We ran DD-PBE0 on HSE06 geometries on a F_O center in rutile (titanium dioxide) (charge 0, spin 1/2, about Cs symmetry, nucleus: Ti with 6 O at 1.88 to 2.01 Å, 2.84 Å from the atom with the most spin) (remark: hardly checked against measurements for such a metal; much of the isotropic part may be the PAW potential's error; the orbital term is left out, and may be large) and found that its A_iso(⁴⁷Ti) is 4.58 MHz.